Computed values

| Compound | Space group | Method | Debye temperature (elastic) [K] | experiment |
|---|---|---|---|---|
| monoclinic intermetallic Ba2Zn2Pb | C2/c, #15 | PBEsol | 151.9 | - |
| orthorhombic intermetallic W2Ru5Ni | Amm2, #38 | HSE06 | 496.6 | - |
| monoclinic Pb3S2Se | C2/c, #15 | r2SCAN | 219.4 | - |
| orthorhombic indium aluminum nitride InAl4N5 | Imm2, #44 | PET-OMAD-S (machine-learned potential) | 695.3 | - |
| hexagonal titanium monoselenide | P-6m2, #187 | PBEsol | 487.7 | - |
| orthorhombic lead silver tin sulfide PbAg2SnS4 | Imma, #74 | PET-MAD-S 1.6 (machine-learned potential) | 175.3 | - |
| Ga2B3As3Sb2 | Imm2 | PET-OMat-S (machine-learned potential) | 309.2 | - |
| rock-salt SrO | Fm-3m | r²SCAN+D3(BJ) | 448.9 | Debye temperature = 438.1 K (rock salt, 298 K, from elastic constants, Hill average of single-crystal elastic constants, ultrasonic pulse) |